{"compound": "Fe4Pt3Co", "space_group": "P-1, triclinic", "method": "HSE12s", "magnetization M [Bohr magnetons per atom]": 2.02}
{"compound": "(11-20) Ta2NbVN4 surface", "space_group": "P-6m2, hexagonal", "system": "5.8 Å thick film", "method": "LDA", "magnetization M [Bohr magnetons per atom]": 0.09}
{"compound": "(10-10) Cs2ScCoBr6 surface", "space_group": "P-3m1, trigonal", "system": "19.7 Å thick film", "method": "PBEsol", "magnetization M [Bohr magnetons per atom]": 0.20}
{"compound": "NbCo2", "space_group": "P63/mmc", "method": "r2SCAN", "magnetization M [Bohr magnetons per atom]": 0.91}
{"compound": "(100) Sc2V3O8 surface", "space_group": "C2/m, monoclinic", "system": "5.0 Å thick film", "method": "HSE06", "magnetization M [Bohr magnetons per atom]": 0.38}
{"compound": "(010) RuNi4 surface", "space_group": "Immm, orthorhombic", "system": "3.5 Å thick film", "method": "PBEsol", "magnetization M [Bohr magnetons per atom]": 0.52}
{"compound": "Mn6Fe2Co3Ge", "space_group": "Amm2, orthorhombic", "method": "r2SCAN", "magnetization M [Bohr magnetons per atom]": 1.92}
{"compound": "FeCo3Ni2", "space_group": "C2/m, monoclinic", "method": "r2SCAN", "magnetization M [Bohr magnetons per atom]": 1.59}
{"compound": "(100) YFeF6 surface", "space_group": "C2/m, monoclinic", "system": "10.5 Å thick film", "method": "HSE06", "magnetization M [Bohr magnetons per atom]": 0.62}
{"compound": "Fe8Co", "space_group": "I4/mmm", "method": "PBEsol", "magnetization M [Bohr magnetons per atom]": 2.20}
{"compound": "(101) CoNi4Cu surface", "space_group": "P4/mmm, tetragonal", "system": "9.6 Å thick film", "method": "HSE06", "remark": "doubtful: the cells may be in different spin or electronic states, so their differences needn't come from the stated change", "magnetization M [Bohr magnetons per atom]": 0.89}
{"compound": "(110) CsCl-type TmAu surface", "system": "7.5 Å thick film", "method": "r2SCAN", "remark": "doubtful: the cells may be in different spin or electronic states, so their differences needn't come from the stated change", "magnetization M [Bohr magnetons per atom]": 0.76}